Calculated properties

At the r2SCAN+D4 level, a two-dimensional structure of tetradymite-type Sb₂SeTe₂ (space group R-3m) (layer number N = 1) shows an electron affinity of 4.13 eV.

At the HSE06@PBE level, the (11-20) face of Zn₂SSe (space group R3m) (film thickness 3.9 Å) shows an electron affinity of 2.97 eV.

According to PBE+D3(BJ), a two-dimensional structure of 1T-tin diselenide (layer number N = 1) has an electron affinity of 5.20 eV. Experiment gives SnSe2 (P-3m1) an electron affinity of 5.18 eV (n-type).

According to DFT (r2SCAN), the (010) surface of ThTi2O6 (space group C2/m) (5.7 Å film) has an electron affinity of 2.92 eV.

According to DFT (PBE), the (11-20) face of GaAlNP (space group R3m) (film thickness 3.5 Å) has an electron affinity of 3.44 eV.

According to HSE03, silicon replacing aluminum (Si_Al) in a sheet of aluminum chloride (site fraction 1/8) has an electron affinity of 4.68 eV.

At the r2SCAN+D3(BJ) level, a sheet of CdZnCl4 (space group C2/m) (3 layers) shows an electron affinity of 3.69 eV.

According to PBE+D3, a sheet of monoclinic GaTe (space group C2/m) (2 layers) has an electron affinity of 3.65 eV.

According to DFT (LDA), the (010) surface of ZrO2 (space group Pca21) (5.1 Å film) has an electron affinity of 4.11 eV. As measured, ZrO2 (phase not stated) has an electron affinity of 2.5 eV.

According to DFT (PBEsol), a neutral Te vacancy in a sheet of Al2TeSe (36-atom cell) (remark: doubtful) has an electron affinity of 4.23 eV.

According to PBEsol+D3, the (11-20) face of CdZn₂O₃ (space group P3m1) (film thickness 6.7 Å) has an electron affinity of 4.69 eV.

At the hybrid DFT (HSE06) level, a two-dimensional structure of SbGaSe₂Te (remark: doubtful) shows an electron affinity of 4.16 eV.